Calculated properties

* NiCu4Al2 (Cm), (010) surface, 5.4 Å film: SevenNet-0 (machine-learned potential) surface energy 1.54 J/m2